DFT results

Crystal; Space group; System; Method; Remark; Result; observed
cesium diiodobromide (CsI2Br); Pnma; (001) surface plane, 14.5 Å film; SevenNet-l3i5 (machine-learned potential); -; γ_surf 0.05 J/m²; -
Cd2Zn4S3Te3; P3m1; Sb atom occupying a Cd lattice site (Sb_Cd) (next to 3 S and 1 Te), 1 in 8; r2SCAN+rVV10; -; substitution energy E_sub 2.72 eV; -
La2YMn4Sn4; Immm; -; DFT (PBEsol); not the ground state; net magnetization 1.26 μ_B/atom; -
TaOCl2Br; C2/m; neutral Ta vacancy (V_Ta), 30-atom cell, from the pure elements; MACE-MPA-0+D3(BJ) (machine-learned potential); -; formation energy E_f 8.41 eV; -
cadmium dibromide (CdBr2); C2/m; -; HSE06+D3; -; "a-axis length 4.021 Å; c-axis length 38.56 Å; calculated density 5.024 g/cm3; mean nearest-neighbour distance 2.792 Å; mean bond length at the Br site for 3-fold coordination 2.792 Å"; CdBr2 (hexagonal): density = 5.19 g/cm³ (298 K)
YbZnPb; -; (10-10) surface slab, about 8 Å thick, with Li for the outermost Zn; DFT (PBEsol); -; "mean nearest-neighbour distance 2.925 Å; thickness t measured between outermost atomic centres 7.564 Å; nearest-neighbour distance from a substitution site to the rest of the slab 2.921 Å"; -
(010)-oriented Ag2CdSiS3Se surface; Cm; 15.7 Å film; hybrid DFT (HSE06); -; calculated lowest direct band-gap energy E_dir 2.247 eV; -
HfTi2Se6; P-31m; -; HSE06+D3(BJ); doubtful; calculated lowest direct band-gap energy E_dir 0.957 eV; -
WO3; P4/nmm; Fe substituting for W, 25% Fe; HLE17; -; "reflectance at 589 nm 24.86 %; 589 nm refractive index 2.690; extinction coefficient κ (λ = 589 nm) 0.838; 193 nm refractive index 0.637; extinction coefficient κ (λ = 193 nm) 1.103"; -
FeCo3Ga2; P4/mmm; Cu atom occupying a Fe lattice site (Cu_Fe), 1 in 4; DFT (PBEsol); -; "D(E) averaged from about 0.4 eV below to about 0.4 eV above EF 0.611 states/eV per atom; spin polarization around the Fermi energy -16.54 %; net spin magnetization integrated over the cell 14.66 Bohr magnetons; maximum spin magnetic moment on a single atom 2.798 Bohr magnetons"; -
Ti3Ir2NiIn2Al; Amm2; -; hybrid DFT (HSE06); -; D(E) averaged from about 0.2 eV below to about 0.2 eV above EF 0.113 states/eV per atom; -
Sc5IrPt4; P4/mmm; neutral Ir vacancy, 40-atom cell, from the pure elements; DFT (r2SCAN); -; formation energy E_f 1.97 eV; -
(110)-oriented MgLa2Al surface; P4/mmm; 8.0 Å film; DFT-LDA; doubtful: it includes the strain energy of another functional's geometry; γ_surf 0.93 J/m²; -
Mn2ReCdGe2; Cccm; -; DFT (r2SCAN); -; mean bond length at the Re site for 10-fold coordination 2.691 Å; -
La2Ir4InGa3; P-4m2; Tl atom occupying an In lattice site (Tl_In), 1 in 4; r2SCAN+SOC; doubtful: it includes the strain energy of another functional's geometry; substitution energy E_sub 0.97 eV; -
BaLaCuS2Se; Cmcm; Cl atom occupying a Se lattice site (Cl_Se), 1 in 6; r2SCAN+D3(BJ)-ATM; -; substitution energy E_sub 0.34 eV; -